Q: What does SOGGA11 give for CrMn2ZnO6 (space group R3) (remark: doubtful: it includes the strain energy of another functional's geometry)?
A: The formation energy per atom is -1.30 eV/atom.

Task: estimate the r2SCAN result for IrNiCo2Hf4 (space group Pmm2).
Answer: D(E) averaged from about 0.4 eV below to about 0.4 eV above E_F 0.697 states/eV per atom

Q: What does SevenNet-l3i5 (machine-learned potential) give for ZnHg4Se4Te (space group Imm2)?
A: The volume is 30.5 Å³ per atom.

Task: estimate the r2SCAN result for Pd2CoGe4 (space group C2/m).
Answer: D(E) averaged from about 0.2 eV below to about 0.2 eV above E_F 0.369 states/eV per atom

Task: estimate the r2SCAN result for CdCaBaAs2 (space group Cmc21).
Answer: calculated band gap E_g 1.12 eV

Task: estimate the SevenNet-l3i5 (machine-learned potential) result for NiFe7 (space group Fm-3m) (remark: not the ground state).
Answer: bulk elastic modulus 154 GPa

Q: What does PBEsol give for Ti4Mn2Ir4NiPtAl4 (space group I-42m)?
A: The formation energy per atom is -0.84 eV/atom.

Task: estimate the PBEsol result for Li6AuCu3 (space group C2).
Answer: D(E) averaged from about 0.2 eV below to about 0.2 eV above E_F 0.328 states/eV per atom

Task: estimate the PBEsol result for SnCdCu2SeTe3 (space group Cm) (ε_[100] = -2%, uniaxial).
Answer: volume 27.9 Å³ per atom

Task: estimate the PET-OMAD-S (machine-learned potential) result for Ga2BaSe2Te2 (space group Cccm).
Answer: Hill-averaged shear modulus G_H 14.90 GPa, Young's modulus (Voigt–Reuss–Hill average) 37.34 GPa, Poisson's ratio (Voigt–Reuss–Hill average) 0.254, polycrystalline longitudinal sound velocity 2.945 km/s, transverse wave speed c_T in a polycrystalline solid 1.692 km/s and elastic Debye temperature θ_D 177.2 K

Q: What does PET-OMat-S (machine-learned potential) give for Au4V (space group C2/m)?
A: The volume is 17.1 Å³ per atom.

Q: What does WC give for CoVGe (space group P4/nmm)?
A: The c33 is 283.9 GPa, the c44 is 30.33 GPa, the Poisson's ratio (Voigt–Reuss–Hill average) is 0.353, the polycrystalline longitudinal sound velocity is 5.801 km/s, the transverse wave speed c_T in a polycrystalline solid is 2.766 km/s and the elastic Debye temperature θ_D is 381.8 K.

Q: What does N12 give for Ni2TiZrSi2 (space group P-4m2)?
A: The c13 is 109.1 GPa, the c33 is 284.8 GPa, the c44 is 84.22 GPa, the Poisson's ratio (Voigt–Reuss–Hill average) is 0.278, the polycrystalline longitudinal sound velocity is 6.984 km/s and the transverse wave speed c_T in a polycrystalline solid is 3.871 km/s.

Q: What does r2SCAN+D4 give for C8H4N2S2 (space group P21/c) (pressurized to 6 GPa)?
A: The calculated band gap E_g is 2.61 eV.

Q: What does r2SCAN give for SnPd5Mg (space group P4/mmm)?
A: The crystallographic density D_x is 9.453 g cm⁻³, the average distance from each atom to its closest neighbor is 2.704 Å, the a is 3.990 Å, the c lattice constant is 7.450 Å and the mean first-shell distance at the Pd site is 2.784 Å.

Q: What does r2SCAN give for Cu2Y2Li (space group P4/mbm) (pressurized to 8 GPa)?
A: The a is 7.354 Å, the c lattice constant is 3.520 Å, the crystallographic density D_x is 5.440 g cm⁻³, the average distance from each atom to its closest neighbor is 2.702 Å, the minimum first-shell coordination distance d_min of Li is 2.923 Å and the maximum first-shell bond length around lithium is 3.520 Å.

Task: estimate the PBEsol result for Cs2Hg2Se3 (space group C2/m).
Answer: volume 34.7 Å³ per atom

Q: What does MACE-MPA-0 (machine-learned potential) give for V2Mo5 (space group C2/m)?
A: The volume is 15.1 Å³ per atom.

Q: What does r2SCAN give for LiLuNiPb (space group F-43m) (+1.5% biaxial strain in the (001) plane)?
A: The harmonic mean of the directional hole effective masses is 0.210 m_0, the elastic strain energy is 3.642 meV atom⁻¹ and the mean biaxial stress (tension positive) is 2.202 GPa.

Q: What does HSE06 give for GaAlFe2K2H12 (space group C2) (biaxially strained by -1.5% in the (001) plane)?
A: The calculated minimum direct band gap is 3.553 eV.

Q: What does r2SCAN+SOC give for ZnPd2Mg (space group P4/mmm) (ordering with P4/mmm symmetry, 67% of pairs unlike)?
A: The volume is 14.6 Å³ per atom.

Task: estimate the PBEsol result for Mg2NiO4 (space group Cmmm).
Answer: calculated minimum direct band gap 1.161 eV

Task: estimate the r2SCAN+rVV10 result for La2MnAlO6 (space group R-3).
Answer: volume 11.4 Å³ per atom

Q: What does r2SCAN give for AuCa2O2I (space group R-3m)?
A: The electron effective mass is 0.58 m_0.

Experimentally, CdTe (phase not stated) has a band gap of 1.5 eV (bulk crystal).
Q: What does WC give for CdTe (space group P6422) (remark: doubtful: the gap is so narrow that the bands may be crossed or inverted)?
A: The calculated band gap E_g is 0.06 eV.

Task: estimate the HSE06 result for fluorite-type Sn2Pt (space group Fm-3m) (biaxially strained by +1.5% in the (111) plane).
Answer: calculated band gap E_g 0.00 eV

Q: What does PET-OMat-S (machine-learned potential) give for InNaTe (space group Cmcm)?
A: The Hill-averaged shear modulus G_H is 9.90 GPa, the Young's modulus (Voigt–Reuss–Hill average) is 25.81 GPa, the Poisson's ratio (Voigt–Reuss–Hill average) is 0.303, the polycrystalline longitudinal sound velocity is 2.811 km/s, the transverse wave speed c_T in a polycrystalline solid is 1.493 km/s and the elastic Debye temperature θ_D is 154.8 K.

Q: What does PBEsol give for LiMnPO5 (space group P-1)?
A: The calculated band gap E_g is 0.73 eV.

Task: estimate the HSE06 result for RhBaO3 (space group P63/mmc).
Answer: calculated band gap E_g 0.00 eV

Q: What does MACE-MPA-0 (machine-learned potential) give for PdPtFe4 (space group F-43m) (remark: without LO-TO splitting)?
A: The highest phonon wavenumber at q = 0 (without LO–TO splitting) is 238 cm⁻¹.

Q: What does rev-vdW-DF2 give for In4Bi4Se8TeS3 (space group Pm)?
A: The electron effective mass is 0.12 m_0.

Task: estimate the r2SCAN+D3(BJ) result for MoWAs2Br2 (space group P3m1) (+2% (0001) biaxial strain, out-of-plane dimension fixed).
Answer: electron effective mass 0.60 m_0